formula, space group, case, theory, remark, result
hexagonal BaGa3, P6_3/mmc, "(10-11) face, 14.5 Å thick film", r2SCAN+D3(BJ), -, D(E) averaged from about 0.2 eV below to about 0.2 eV above EF 0.570 states/eV per atom
tetragonal Ti2PtSi2, P4/mbm, "B_i^{0}, 30-atom supercell, elemental reference states", PET-MAD-S 1.6 (machine-learned potential), -, formation energy E_f 1.01 eV
monoclinic LaAg5Zn7, C2, "(100) face, 4.6 Å thick film", PET-OMAD-S (machine-learned potential), -, E_surf 1.16 J/m^2
Pd6SnTe2, P-62m, "(10-10) surface, 12.9 Å film", DFT-r2SCAN, doubtful: it includes the strain energy of another functional's geometry, E_surf 0.66 J/m^2
Al6P3As2Sb, Cm, "neutral Sb-on-Al antisite (site 2 of 6), 72-atom cell, from the pure elements", DFT-HSE06, -, formation energy E_f 3.01 eV
tetragonal HgGeSb2, I-42d, -, MACE-MPA-0 (machine-learned potential), -, cell volume per atom 32.9 Å^3/atom
TaNbCoSi2, Imm2, -, DFT-HSE06, -, transverse sound velocity vt of the polycrystalline aggregate 3.973 km s⁻¹; Debye temperature ΘD from the average sound velocity 547.0 K
rhombohedral K3B6O10Cl, R3m, "V_B^{0} (3-fold site), 60-atom supercell", mTASK, -, calculated widest gap in the density of states around EF 3.759 eV; calculated HOMO-LUMO gap 2.351 eV